{"formula": "gas-phase reaction Si(CH3)3(N(CH3)2) + SiF(OSiH3)3 → SiF(CH3)3 + Si(OSiH3)3(N(CH3)2)", "case": "second reactant: a molecular model of a fluoride; surface modeled: silica", "xc": "transition-state theory with Eckart tunneling on r²SCAN-D4//ωB97X-D3(BJ)", "remark": "not checked against measurements", "log10 of the rate constant in cm³ molecule⁻¹ s⁻¹ (100 °C, high-pressure limit)": -29.6, "log10 of the rate constant in cm³ molecule⁻¹ s⁻¹ (200 °C, high-pressure limit)": -27.1, "log10 of the rate constant in cm³ molecule⁻¹ s⁻¹ (300 °C, high-pressure limit)": -25.5, "log10 of the rate constant in cm³ molecule⁻¹ s⁻¹ (400 °C, high-pressure limit)": -24.3}
{"formula": "In(CH₃)₃ + HCOOH → In(HCOO)(CH₃)₂ + CH₄ (gas-phase protonolysis)", "xc": "transition-state theory with Eckart tunneling on PBE0-D3(BJ)//ωB97X-D3(BJ)", "remark": "the same calculation in ωB97M-V missed its lab check on rates; overstated, as the saddle lies below the reactants", "log10 of the rate constant in cm³ molecule⁻¹ s⁻¹ (100 °C, high-pressure limit)": -10.8, "log10 of the rate constant in cm³ molecule⁻¹ s⁻¹ (200 °C, high-pressure limit)": -11.7, "log10 of the rate constant in cm³ molecule⁻¹ s⁻¹ (300 °C, high-pressure limit)": -12.2, "log10 of the rate constant in cm³ molecule⁻¹ s⁻¹ (400 °C, high-pressure limit)": -12.5}
{"formula": "gas-phase SiH₂Cl₂ activation by RhCl(CO)₂ through oxidative addition to yield Rh(SiH₂Cl)Cl₂(CO)₂", "xc": "transition-state theory with Eckart tunneling on ωB97M-V//ωB97X-D3(BJ)", "remark": "this method missed its lab check on rates; overstated, as the saddle lies below the reactants; may be far slower at low pressure", "log10 of the rate constant in cm³ molecule⁻¹ s⁻¹ (100 °C, high-pressure limit)": -11.7, "log10 of the rate constant in cm³ molecule⁻¹ s⁻¹ (200 °C, high-pressure limit)": -12.5, "log10 of the rate constant in cm³ molecule⁻¹ s⁻¹ (300 °C, high-pressure limit)": -13.0, "log10 of the rate constant in cm³ molecule⁻¹ s⁻¹ (400 °C, high-pressure limit)": -13.3}
{"formula": "reaction TaI₅(g) + SiH₃N(CH₃)₂(g) → Ta(N(CH₃)₂)I4(g) + SiH₃I(g) (ligand exchange)", "xc": "transition-state theory with Eckart tunneling on ωB97M-V//ωB97X-D3(BJ)", "remark": "not checked against measurements", "log10 of the rate constant in cm³ molecule⁻¹ s⁻¹ (100 °C, high-pressure limit)": -21.7, "log10 of the rate constant in cm³ molecule⁻¹ s⁻¹ (200 °C, high-pressure limit)": -20.6, "log10 of the rate constant in cm³ molecule⁻¹ s⁻¹ (300 °C, high-pressure limit)": -19.9, "log10 of the rate constant in cm³ molecule⁻¹ s⁻¹ (400 °C, high-pressure limit)": -19.4}
{"formula": "gas-phase insertion Si(CH3)3(N(CH3)2) + SiH2 → CH3N(CH3)Si(CH3)2SiH2CH3", "xc": "transition-state theory with Eckart tunneling on PW6B95-D3(BJ)//ωB97X-D3(BJ)", "remark": "the same calculation in ωB97M-V missed its lab check on rates; may be far slower at low pressure", "log10 of the rate constant in cm³ molecule⁻¹ s⁻¹ (100 °C, high-pressure limit)": -17.2, "log10 of the rate constant in cm³ molecule⁻¹ s⁻¹ (200 °C, high-pressure limit)": -16.7, "log10 of the rate constant in cm³ molecule⁻¹ s⁻¹ (300 °C, high-pressure limit)": -16.4, "log10 of the rate constant in cm³ molecule⁻¹ s⁻¹ (400 °C, high-pressure limit)": -16.2}
{"formula": "MoO₂Cl₂ + BH₃ → MoH(O)(BH₂O)Cl₂ (addition, gas phase)", "xc": "transition-state theory with Eckart tunneling on PBE0-D3(BJ)//ωB97X-D3(BJ)", "remark": "not checked against measurements; in ωB97M-V at 300 °C it's limited by collisions, so only an upper bound; overstated, as the saddle lies below the reactants; may be far slower at low pressure", "log10 of the rate constant in cm³ molecule⁻¹ s⁻¹ (100 °C, high-pressure limit)": -9.2, "log10 of the rate constant in cm³ molecule⁻¹ s⁻¹ (200 °C, high-pressure limit)": -9.2, "log10 of the rate constant in cm³ molecule⁻¹ s⁻¹ (300 °C, high-pressure limit)": -9.1, "log10 of the rate constant in cm³ molecule⁻¹ s⁻¹ (400 °C, high-pressure limit)": -9.2}
{"formula": "gas-phase reaction Hf(MeCp)2(CH3)2 + cyclo[NHSiH2NHSiH2] → Hf(cyclo[NSiH2NHSiH2])(MeCp)2(CH3) + CH4", "case": "second reactant: a molecular model of a silazane ring of two Si; surface modeled: silicon nitride", "xc": "transition-state theory with Eckart tunneling on ωB97M-V//ωB97X-D3(BJ)", "remark": "not checked against measurements; a structure keeps a stray imaginary mode", "log10 of the rate constant in cm³ molecule⁻¹ s⁻¹ (100 °C, high-pressure limit)": -23.7, "log10 of the rate constant in cm³ molecule⁻¹ s⁻¹ (200 °C, high-pressure limit)": -22.3, "log10 of the rate constant in cm³ molecule⁻¹ s⁻¹ (300 °C, high-pressure limit)": -21.4, "log10 of the rate constant in cm³ molecule⁻¹ s⁻¹ (400 °C, high-pressure limit)": -20.7}
{"formula": "gas-phase formation of GeH₃CH₂CH₃ and ZnH(C₂H₅) from GeH₄ and Zn(C₂H₅)₂ via ligand exchange", "xc": "transition-state theory with Eckart tunneling on ωB97M-V//ωB97X-D3(BJ)", "remark": "not checked against measurements", "log10 of the rate constant in cm³ molecule⁻¹ s⁻¹ (100 °C, high-pressure limit)": -35.7, "log10 of the rate constant in cm³ molecule⁻¹ s⁻¹ (200 °C, high-pressure limit)": -31.0, "log10 of the rate constant in cm³ molecule⁻¹ s⁻¹ (300 °C, high-pressure limit)": -28.0, "log10 of the rate constant in cm³ molecule⁻¹ s⁻¹ (400 °C, high-pressure limit)": -25.8}